Computed values

With rev-vdW-DF2//r2SCAN+rVV10, we obtain for the reaction O-Al(iBu)2* + H → O-Al(iBu)* + isobutane (ligand's removal by a hydrogen atom; following O-H* + Al(iBu)3 → O-Al(iBu)2* + isobutane; the grafted Al is bonded to one O and one OH of the surface) on α-cristobalite SiO2(101) with 4.9 single silanols per nm² (1.63 nm² cell) (remark: not checked against measurements; no other adsorption site was searched) a ΔE_ads of the pre-reaction complex (negative when bound) of -0.11 eV.